MgCd2Zn3Se6 (Cm), neutral Zn vacancy (site 3 of 3), 36-atom cell by RS-DDH → computed widest gap near the Fermi level 1.690 eV, net spin moment of the cell 2 μB, largest spin moment on one atom 0.254 μB
MgNi2Al(110) surface (#123), 8.1 Å film by r2SCAN → mean distance to the nearest neighbour 2.453 Å, distance between the film's outermost nuclei 6.569 Å, shortest distance between two atoms 2.343 Å
SrCaAg2As2 (#164), neutral antisite silver on the arsenic sublattice, 24-atom cell, from the pure elements by SevenNet-l3i5 (machine-learned potential) → formation energy 1.48 eV
FrScSe2(11-20) surface (#194), 4.0 Å film by HSE06 → computed band gap 3.33 eV
LuInTeSe (#8) by r²SCANh → computed band gap 1.34 eV
NiRhCo8Pt (#8) by HSE06 (remark: doubtful: it includes the strain energy of another functional's geometry) → energy of mixing from Rh2Co8Pt and Ni2Co8Pt in the C2/m structure -13.06 meV/atom
HfZrSe3Te (#6), neutral hafnium self-interstitial, 24-atom cell, from the pure elements by LDA (remark: doubtful: it includes the strain energy of another functional's geometry) → formation energy -1.51 eV
ZrSSe(010) surface (#62), 7.7 Å film by revTPSS → computed smallest direct gap 1.084 eV
Sr2Au3Sn4Ge (P-4m2), neutral Au interstitial, 30-atom cell by optB86b-vdW → density of states within about 0.4 eV of the Fermi level 0.340 states/eV per atom
SrCa5O6 (#12) by HSE06+BSE → refractive index at 589 nm with excitons 1.981
Al2SiTe(110) surface (#122), 10.5 Å film by r²SCAN+SOC (remark: doubtful: it includes the strain energy of another functional's geometry) → surface energy 0.74 J/m²
Ti3N (P6322), neutral Ar interstitial, 24-atom cell by r2SCAN (remark: doubtful: the average over energy may be far from the value at the Fermi level itself, and can even change the other way) → density of states within about 0.4 eV of the Fermi level 0.642 states/eV per atom
La4BiAs2Se (P2/m), neutral As-on-Se antisite, 32-atom cell, from the pure elements by PET-MAD-S 1.6 (machine-learned potential) → formation energy 1.20 eV
MgNiAu6 (P4/mmm), Ag substituting for Ni, 1 in 4 by r2SCAN → density of states within about 0.4 eV of the Fermi level 0.405 states/eV per atom
VMo7 (#166), hafnium-on-vanadium substitution, 1 in 4 by HSE06 → density of states within about 0.4 eV of the Fermi level 0.407 states/eV per atom
Ir8Al (#139) by LDA → density of states within about 0.2 eV of the Fermi level 1.050 states/eV per atom
CsRb3Cd2Pb2 (Pm) by PET-OMat-S (machine-learned potential) → shear modulus (Hill average) 4.76 GPa, Young's modulus (Hill average) 12.22 GPa, highest zone-centre vibration of the computed cell 145.6 cm⁻¹, energy of mixing from Cs2CdPb and Rb2CdPb in the Cmcm structure 2.018 meV/atom, Poisson's ratio (Hill average) 0.285, longitudinal speed of sound in a polycrystal 1.856 km/s
TiBrClI (#11) by PBEsol+DMFT → largest lasting moment of a d shell in the paramagnet 0.558 μB, largest instantaneous moment of a d shell 1.454 μB, mass enhancement of the quasiparticles 1.573
RhCo4Ga5 (#123), neutral gallium vacancy defect (site 3 of 3), 40-atom cell, from the pure elements by r2SCAN (remark: doubtful) → formation energy 2.13 eV
TiNbWAl(110) surface (#99), 4.6 Å film by PBEsol+DMFT → largest lasting moment of a d shell in the paramagnet 0.174 μB, largest instantaneous moment of a d shell 1.761 μB, mass enhancement of the quasiparticles 1.101
vanadium dioxide(R), (001) surface plane, 5.6 Å film by PBEsol → surface energy 1.25 J/m²
CaPtAl(10-10) surface (#189), 5.9 Å film by r2SCAN (remark: doubtful) → work function 2.79 eV
NbCu2 (P6/mmm), (11-20) surface, 10.6 Å film by HSE12s+SOC (remark: doubtful: it includes the strain energy of another functional's geometry) → surface energy 2.17 J/m²
thortveitite (Sc2Si2O7) (C2/m), Mn substituting for Si, 1 in 6 by GW (G₀W₀@r²SCAN) → computed widest gap near the Fermi level 3.210 eV, computed gap between filled and empty levels 3.210 eV